Simulation summary

Formula, Case, Functional, Bond length from Ta to the ligand's O [Å], Shortest bond length from Ta to hydroxide [Å], Longest bond length from Ta to hydroxide [Å], Bond length from Ta to water [Å]
neutral complex [Ta(H3SiO4)(OH)4(H2O)] in water, "distorted octahedral, singlet, ligand bound by 1 O, protonated at O ×3; ligand, in any protonation state: silicate", B3LYP-D4/C-PCM with no outer waters, 1.986, 1.916, 2.000, 2.329